Simulation summary

Compound	System	Functional	Remark	Result
interstitial oxygen near the interface between amorphous HfO₂ and monolayer WS₂	0.1 Å into the monolayer WS2 from interface 1, bonded to 1 S at charge 0, bonded to 1 H + 1 Hf at charge -2, Fermi level at the VBM of monolayer WS2, against O2 molecules	HISS	one site in one model; the defect moves or rebonds away from this site; not checked against measurements	formation energy (charge -2) 1.88 eV
reaction MoCp(CO)2(NO)* → MoCp(CO)(NO)* + CO* on Mo(110) precovered with 6.8 O per nm²	supercell area of 1.75 nm²	harmonic transition-state theory on r2SCAN+rVV10//rev-vdW-DF2	the same calculation in rev-vdW-DF2 missed its lab check on clean surfaces' barriers; the barrier may be too high, as the path starts above the reactants' lowest state; may be too fast, as any rise to the separated fragments isn't counted	log10 of the reaction probability per collision from the gas (300 °C, if the layer doesn't block it) 0.0
In-Ga-Zn oxide (amorphous, 1:1:4 metal atomic ratio)	O atom (bonded to 2 Ga and 1 Zn; 3.35 Å from the defect) at an O vacancy holding one H (charge -1; as H on metal; the missing O was bonded to 1 Ga and 2 Zn; nearest metals Ga at 1.6 Å, Zn at 1.7 Å, Zn at 2.3 Å, Zn at 3.1 Å and Zn at 3.2 Å)	HSE06 on r2SCAN geometries	such values missed their lab check; a learned potential made the glass; metals trap two of the electrons, and in HSE06 such forms are almost never as stable as charge +1	quadrupole coupling C_Q of ¹⁷O 2.77 MHz
substitutional Ti on Mo sites at the MoSi₂(110)/TaN(0001) interface (tetragonal MoSi₂, Ta-terminated WC-type TaN)	1 solute per 0.71 nm², 4:9 surface unit cell match, twist angle 0.1°, TaN strain 2.8% and 2.5%	PBEsol	the same calculation in r2SCAN missed its lab check; an idealized interface, with no sites tried inside the TaN; the conductor would break within itself first	Rice-Wang change in the work of separation per solute atom (negative if embrittling) (solute on the TaN fracture surface) 1.78 eV